crystal & symmetry & theory & computed band gap [eV] \\
\hline
monoclinic potassium carbodiimide (K2CN2) & C2/m & HSE06 & 4.7 \\